(11-20)-oriented PbSbAsO6 surface (P312), 7.8 Å film by DFT (PBE) -> mean nearest-neighbor separation 1.916 Å, geometric slab thickness excluding atomic radii 7.658 Å, shortest interatomic contact 1.715 Å
(110)-oriented FeCoB surface (Fmmm), 5.3 Å film by DFT (PBEsol) -> mean nearest-neighbor separation 2.029 Å, geometric slab thickness excluding atomic radii 4.630 Å, shortest interatomic contact 1.964 Å
ZrTaCN (R3m), (11-20) surface, 8.0 Å film by DFT (PBE) -> mean nearest-neighbor separation 2.136 Å, geometric slab thickness excluding atomic radii 6.434 Å, shortest interatomic contact 2.042 Å
(110)-oriented NaAuPb surface (Fmmm), 4.9 Å film by DFT (PBEsol) -> mean nearest-neighbor separation 2.848 Å, geometric slab thickness excluding atomic radii 3.879 Å, shortest interatomic contact 2.793 Å